Simulation summary

Crystal & Space group & Functional & E$_f$ [eV atom⁻¹] \\
\hline
Au$_4$La$_2$O$_2$Ti & Ccce & r2SCAN & -1.65 \\